Calculated properties

At the r2SCAN level, Mo3W5 (Cmmm) shows a resistivity at 300 K of 6.0 μΩ cm.
According to r2SCAN, Rb$_4$AuI$_2$Cl (P2/m, no. 10) has a mean distance from the Rb site to its 6 nearest neighbours of 3.550 Å.
At the LDA level, Ca$_2$AgCd (Fm$\bar{3}$m, no. 225) shows a formation energy of -0.35 eV per atom.
At the LDA level, AgIn$_2$AsS$_2$ (I$\bar{4}$m2, no. 119) shows an elastic constant C44 of 24.06 GPa, a Poisson's ratio (Hill average) of 0.371, a longitudinal speed of sound in a polycrystal of 4.189 km/s, a transverse speed of sound in a polycrystal of 1.895 km/s and an elastic Debye temperature of 218.2 K.
According to r2SCAN+D3(BJ), Sc$_5$YO$_9$ (P31m, no. 157) has a volume of 11.3 Å³ per atom.
According to LDA, MgZr$_3$ (I4/mmm, no. 139) has a density of states within about 0.2 eV of the Fermi level of 0.748 states/eV per atom and a mean Fermi velocity of 2.822 10⁵ m/s.
At the HSE06 level, PdTe$_5$ (P2/m, no. 10) (shear strain of +5.4% between the [100] and [010] directions) shows a theoretical band gap of 0.00 eV.
According to HSE06, GaNbO$_4$ (I$\bar{4}$, no. 82) (under uniaxial strain of -1% in the [110] direction) has a theoretical band gap of 6.56 eV.
According to r2SCAN+D3(BJ), La$_3$In$_2$Ga (P$\bar{3}$m1, no. 164) has a density of states within about 0.2 eV of the Fermi level of 0.482 states/eV per atom.
According to TASK, Pb$_2$Cd$_2$SSe$_3$ (R3m, no. 160) has a hole mass (harmonic mean over directions) of 0.478 m_e.
At the r2SCAN-L level, Sr$_4$Te$_3$ (R$\bar{3}$m, no. 166) (under 2 GPa pressure) shows a volume of 38.4 Å³ per atom.
According to HSE06, ZrGaAl2 (I4/mmm) (at 15 GPa) has a lowest optical phonon at the zone centre (negative if imaginary) of 99.09 cm⁻¹.
According to HSE06, Nb₄WCN₄ (P6̄m2, hexagonal) has a lowest optical phonon at the zone centre (negative if imaginary) of 98.22 cm⁻¹.
At the r2SCAN+D3(BJ) level, SnO$_2$ (P$\bar{3}$m1, no. 164) shows a density of 6.267 g/cm³, a mean distance to the nearest neighbour of 2.089 Å, a lattice constant a of 3.187 Å and a mean distance from the Sn site to its 6 nearest neighbours of 2.089 Å. Experiment gives SnO2 (cassiterite, P42/mnm) a density of 6.95 g/cm³ (single crystal).
According to r2SCAN, chalcopyrite AgGaSe$_2$ has a lattice constant a of 6.009 Å, a lattice constant c of 11.01 Å, a density of 5.604 g/cm³, a mean distance to the nearest neighbour of 2.480 Å and a shortest distance from Ag to another atom of 2.650 Å. In experiments on AgGaSe2 (I-42d), a = 5.97 Å (chalcopyrite, X-ray diffraction) and the density is 5.84 g/cm³ (chalcopyrite, X-ray).
At the GAM level, Cu₈NbTaTi₂ (No. 12) shows a volume of 14.0 Å³ per atom.
At the LDA level, Y3NiAg2 (P4/mmm) shows a density of states within about 0.2 eV of the Fermi level of 0.735 states/eV per atom.
At the OFR2 level, Rb$_2$SrCd$_2$O$_4$ (C2/m, no. 12) shows a theoretical smallest direct gap of 1.409 eV.
According to SevenNet-0 (machine-learned potential), CdSnPAs (Cc) has an elastic Debye temperature of 189.8 K.
At the AM05 level, In$_3$GaSbAs$_3$ (Amm2, no. 38) (remark: doubtful: it includes the strain energy of another functional's geometry) shows a formation energy of -0.19 eV per atom.
At the PBEsol level, Zn$_2$ZrO$_4$ (Fd$\bar{3}$m, no. 227) (remark: without LO-TO splitting) shows a highest zone-center phonon frequency of 739 cm⁻¹.
At the AM05 level, WNi3 (I4/mmm) shows a formation energy of -0.11 eV per atom.
At the PET-MAD-S 1.6 (machine-learned potential) level, In$_5$GaAs$_3$Sb$_3$ (P3m1, no. 156) shows an elastic constant C44 of 21.11 GPa, a Poisson's ratio (Hill average) of 0.294, a Vickers hardness (empirical estimate) of 3.504 GPa, a longitudinal speed of sound in a polycrystal of 3.784 km/s, a transverse speed of sound in a polycrystal of 2.042 km/s and an elastic Debye temperature of 216.8 K.
At the PBEsol level, Ta$_2$CrMn$_2$Co (C2/m, no. 12) shows a mean distance from Mn to its 6 nearest neighbours of 2.375 Å and a mean distance from Co to its 6 nearest neighbours of 2.425 Å.
According to r2SCAN, YSc$_3$C$_2$ (R$\bar{3}$m, no. 166) has a density of 3.589 g/cm³, a mean distance to the nearest neighbour of 2.317 Å, a lattice constant a of 6.814 Å, a lattice constant c of 17.11 Å, a mean distance from Y to its 3 nearest neighbours of 2.452 Å and a mean distance from Sc to its 3 nearest neighbours of 2.298 Å.
At the PET-OMat-S (machine-learned potential) level, LiVPtZn (F$\bar{4}$3m, no. 216) (remark: without LO-TO splitting) shows a highest zone-center phonon frequency of 422 cm⁻¹.
According to PBEsol, Ga2AlNAs2 (Cm) has a volume of 18.8 Å³ per atom.
According to r2SCAN, KRbLi$_2$ZrTe$_4$ (P2, no. 3) has a density of 3.813 g/cm³, a mean distance to the nearest neighbour of 3.001 Å, a lattice constant a of 6.640 Å, a lattice constant b of 6.618 Å, a lattice constant c of 7.969 Å and a β of the conventional cell of 113.0 °.
At the r2SCAN+D3(BJ) level, Bi$_2$STeI$_2$ (P3m1, no. 156) shows a hole mass (harmonic mean over directions) of 0.840 m_e.
According to r2SCAN, YGaN$_2$ (P2/m, no. 10) (lattice parameters set to ScGaN$_2$ values) has a lowest optical phonon at the zone centre (negative if imaginary) of -212.1 cm⁻¹, a mean electronic relative permittivity of 7.948 and a long-wavelength refractive index (mean over directions) of 2.819.
According to HSE06, YSc$_2$InN$_4$ (P4mm, no. 99) ((001) biaxial strain, ε = +0.75%) has a theoretical band gap of 1.46 eV.
According to rVV10, AlGaSnI$_6$ (R3, no. 146) has a bulk modulus of 13 GPa.